Computed values

With HSE06+SOC, we obtain for electrons in GeSi7 (P-43m) a Seebeck coefficient at 900 K (doping 1e+18 per cm³) of -548 μV/K, a Seebeck coefficient at 900 K (doping 1e+19 per cm³) of -423 μV/K, a Seebeck coefficient at 900 K (doping 1e+20 per cm³) of -245 μV/K and a Seebeck coefficient at 900 K (doping 1e+21 per cm³) of -120 μV/K. Calculations on electron transport in SnSr2O4 (P4_2/ncm) with r2SCAN+SOC yield a Seebeck coefficient at 900 K (doping 1e+18 per cm³) of -522 μV/K, a Seebeck coefficient at 900 K (doping 1e+19 per cm³) of -326 μV/K and a Seebeck coefficient at 900 K (doping 1e+20 per cm³) of -147 μV/K. With HSE06+SOC, we obtain for mobile holes (h⁺) in WSc6O12 (R-3) a Seebeck coefficient at 900 K (doping 1e+18 per cm³) of 823 μV/K, a Seebeck coefficient at 900 K (doping 1e+19 per cm³) of 625 μV/K, a Seebeck coefficient at 900 K (doping 1e+20 per cm³) of 427 μV/K and a Seebeck coefficient at 900 K (doping 1e+21 per cm³) of 235 μV/K. Calculations on electrons in SrBi2O6 (P63/mcm) with r2SCAN+SOC yield a Seebeck coefficient at 900 K (doping 1e+18 per cm³) of -539 μV/K, a Seebeck coefficient at 900 K (doping 1e+19 per cm³) of -343 μV/K and a Seebeck coefficient at 900 K (doping 1e+20 per cm³) of -163 μV/K. With r2SCAN+SOC, we obtain for electrons in Ba3CrN3 (P63/m) (remark: The undoped crystal's own electrons and holes change the coefficient by 10 μV/K or more up to 10²⁰ per cm³ at 300 K, up to 10²¹ at 600 K and up to 10²¹ at 900 K, and the second set's often at heavier doping and lower temperature too. Those values hang on the overlap, and on giving electrons and holes the same relaxation time. r2SCAN can close a real gap. HSE06 gives these bands no gap) a Seebeck coefficient at 900 K (doping 1e+18 per cm³) of -29 μV/K, a Seebeck coefficient at 900 K (doping 1e+19 per cm³) of -29 μV/K, a Seebeck coefficient at 900 K (doping 1e+20 per cm³) of -28 μV/K and a Seebeck coefficient at 900 K (doping 1e+21 per cm³) of -13 μV/K. With HSE06+SOC, we obtain for holes in Ca2MgWN4 (Pmn21) a Seebeck coefficient at 900 K (doping 1e+18 per cm³) of 786 μV/K, a Seebeck coefficient at 900 K (doping 1e+19 per cm³) of 587 μV/K, a Seebeck coefficient at 900 K (doping 1e+20 per cm³) of 390 μV/K and a Seebeck coefficient at 900 K (doping 1e+21 per cm³) of 199 μV/K. With r2SCAN+SOC, we obtain for electron transport in TaLiO3 (Cmcm) a Seebeck coefficient at 900 K (doping 1e+18 per cm³) of -653 μV/K, a Seebeck coefficient at 900 K (doping 1e+19 per cm³) of -455 μV/K, a Seebeck coefficient at 900 K (doping 1e+20 per cm³) of -264 μV/K and a Seebeck coefficient at 900 K (doping 1e+21 per cm³) of -106 μV/K. Calculations on holes in PrBr3 (P63/m) with HSE yield a Seebeck coefficient at 900 K (doping 1e+18 per cm³) of 842 μV/K, a Seebeck coefficient at 900 K (doping 1e+19 per cm³) of 643 μV/K, a Seebeck coefficient at 900 K (doping 1e+20 per cm³) of 445 μV/K and a Seebeck coefficient at 900 K (doping 1e+21 per cm³) of 247 μV/K. With r2SCAN+SOC, we obtain for electron transport in Ga2Ca3As4 (Pnnm) (remark: The undoped crystal's own electrons and holes change the coefficient by 10 μV/K or more up to 10¹⁹ per cm³ at 900 K, and the second set's often at heavier doping and lower temperature too. Those values hang on the gap, and on giving electrons and holes the same relaxation time. r2SCAN usually makes a gap too narrow. HSE06 gives these bands a gap of 0.77 eV) a Seebeck coefficient at 900 K (doping 1e+18 per cm³) of -283 μV/K, a Seebeck coefficient at 900 K (doping 1e+19 per cm³) of -385 μV/K, a Seebeck coefficient at 900 K (doping 1e+20 per cm³) of -218 μV/K and a Seebeck coefficient at 900 K (doping 1e+21 per cm³) of -52 μV/K. With r2SCAN+SOC, we obtain for mobile holes (h⁺) in Dy2O2CN2 (P-3m1) a Seebeck coefficient at 900 K (doping 1e+18 per cm³) of 840 μV/K, a Seebeck coefficient at 900 K (doping 1e+19 per cm³) of 641 μV/K, a Seebeck coefficient at 900 K (doping 1e+20 per cm³) of 443 μV/K and a Seebeck coefficient at 900 K (doping 1e+21 per cm³) of 246 μV/K. Calculations on mobile holes (h⁺) in SnSe2O6 (P2_1/c) with HSE06+SOC yield a Seebeck coefficient at 900 K (doping 1e+18 per cm³) of 763 μV/K, a Seebeck coefficient at 900 K (doping 1e+19 per cm³) of 565 μV/K, a Seebeck coefficient at 900 K (doping 1e+20 per cm³) of 367 μV/K and a Seebeck coefficient at 900 K (doping 1e+21 per cm³) of 176 μV/K. Calculations on mobile holes (h⁺) in MoLa2O6 (I-42m) with HSE06+SOC yield a Seebeck coefficient at 900 K (doping 1e+18 per cm³) of 835 μV/K, a Seebeck coefficient at 900 K (doping 1e+19 per cm³) of 636 μV/K, a Seebeck coefficient at 900 K (doping 1e+20 per cm³) of 438 μV/K and a Seebeck coefficient at 900 K (doping 1e+21 per cm³) of 238 μV/K. With r2SCAN+SOC, we obtain for mobile holes (h⁺) in SrO2 (I4/mmm) a Seebeck coefficient at 900 K (doping 1e+18 per cm³) of 875 μV/K, a Seebeck coefficient at 900 K (doping 1e+19 per cm³) of 677 μV/K, a Seebeck coefficient at 900 K (doping 1e+20 per cm³) of 479 μV/K and a Seebeck coefficient at 900 K (doping 1e+21 per cm³) of 286 μV/K. Calculations on mobile holes (h⁺) in Sn4TiO10 (P-1) with HSE06+SOC yield a Seebeck coefficient at 900 K (doping 1e+18 per cm³) of 696 μV/K, a Seebeck coefficient at 900 K (doping 1e+19 per cm³) of 498 μV/K, a Seebeck coefficient at 900 K (doping 1e+20 per cm³) of 302 μV/K and a Seebeck coefficient at 900 K (doping 1e+21 per cm³) of 127 μV/K. Calculations on electron transport in HgGeSe (Pmn2_1) with r2SCAN+SOC (remark: The undoped crystal's own electrons and holes change the coefficient by 10 μV/K or more up to 10¹⁹ per cm³ at 600 K and up to 10¹⁹ at 900 K, and the second set's often at heavier doping and lower temperature too. Those values hang on the gap, and on giving electrons and holes the same relaxation time. r2SCAN usually makes a gap too narrow. HSE06 gives these bands a gap of 0.45 eV) yield a Seebeck coefficient at 900 K (doping 1e+18 per cm³) of -119 μV/K, a Seebeck coefficient at 900 K (doping 1e+19 per cm³) of -206 μV/K, a Seebeck coefficient at 900 K (doping 1e+20 per cm³) of -189 μV/K and a Seebeck coefficient at 900 K (doping 1e+21 per cm³) of -85 μV/K. With r2SCAN+SOC, we obtain for electron transport in SnCsF3 (Pnma) a Seebeck coefficient at 900 K (doping 1e+18 per cm³) of -749 μV/K, a Seebeck coefficient at 900 K (doping 1e+19 per cm³) of -550 μV/K, a Seebeck coefficient at 900 K (doping 1e+20 per cm³) of -352 μV/K and a Seebeck coefficient at 900 K (doping 1e+21 per cm³) of -158 μV/K. Calculations on holes in InSiS3 (P-31m) with r2SCAN+SOC yield a Seebeck coefficient at 900 K (doping 1e+18 per cm³) of 741 μV/K, a Seebeck coefficient at 900 K (doping 1e+19 per cm³) of 543 μV/K, a Seebeck coefficient at 900 K (doping 1e+20 per cm³) of 345 μV/K and a Seebeck coefficient at 900 K (doping 1e+21 per cm³) of 150 μV/K. With r2SCAN+SOC, we obtain for electrons in InGeSe (R-3m) (remark: The undoped crystal's own electrons and holes change the coefficient by 10 μV/K or more up to 10¹⁸ per cm³ at 900 K, and the second set's often at heavier doping and lower temperature too. Those values hang on the gap, and on giving electrons and holes the same relaxation time. r2SCAN usually makes a gap too narrow. HSE06 gives these bands a gap of 0.72 eV) a Seebeck coefficient at 900 K (doping 1e+18 per cm³) of -205 μV/K and a Seebeck coefficient at 900 K (doping 1e+19 per cm³) of -151 μV/K. Calculations on electron transport in Al2BiS4 (P4/nnc) with HSE06+SOC yield a Seebeck coefficient at 900 K (doping 1e+18 per cm³) of -699 μV/K, a Seebeck coefficient at 900 K (doping 1e+19 per cm³) of -501 μV/K, a Seebeck coefficient at 900 K (doping 1e+20 per cm³) of -301 μV/K and a Seebeck coefficient at 900 K (doping 1e+21 per cm³) of -93 μV/K. With r2SCAN+SOC, we obtain for mobile holes (h⁺) in InNaS2 (R-3m) a Seebeck coefficient at 900 K (doping 1e+18 per cm³) of 834 μV/K, a Seebeck coefficient at 900 K (doping 1e+19 per cm³) of 636 μV/K, a Seebeck coefficient at 900 K (doping 1e+20 per cm³) of 438 μV/K and a Seebeck coefficient at 900 K (doping 1e+21 per cm³) of 244 μV/K. With r2SCAN+SOC, we obtain for electrons in Sr2CaWO6 (I4/m) a Seebeck coefficient at 900 K (doping 1e+18 per cm³) of -760 μV/K, a Seebeck coefficient at 900 K (doping 1e+19 per cm³) of -562 μV/K, a Seebeck coefficient at 900 K (doping 1e+20 per cm³) of -365 μV/K and a Seebeck coefficient at 900 K (doping 1e+21 per cm³) of -178 μV/K. With HSE06+SOC, we obtain for mobile holes (h⁺) in Ga2ZnSe2S2 (C2) a Seebeck coefficient at 900 K (doping 1e+18 per cm³) of 716 μV/K, a Seebeck coefficient at 900 K (doping 1e+19 per cm³) of 519 μV/K, a Seebeck coefficient at 900 K (doping 1e+20 per cm³) of 327 μV/K and a Seebeck coefficient at 900 K (doping 1e+21 per cm³) of 164 μV/K. Calculations on electron transport in SrGe2O5 (C2/c) with r2SCAN+SOC yield a Seebeck coefficient at 900 K (doping 1e+18 per cm³) of -503 μV/K, a Seebeck coefficient at 900 K (doping 1e+19 per cm³) of -308 μV/K and a Seebeck coefficient at 900 K (doping 1e+20 per cm³) of -132 μV/K. Calculations on electron transport in BiLa3Te3 (R-3) with HSE06+SOC yield a Seebeck coefficient at 900 K (doping 1e+18 per cm³) of -114 μV/K, a Seebeck coefficient at 900 K (doping 1e+19 per cm³) of -281 μV/K, a Seebeck coefficient at 900 K (doping 1e+20 per cm³) of -228 μV/K and a Seebeck coefficient at 900 K (doping 1e+21 per cm³) of -85 μV/K.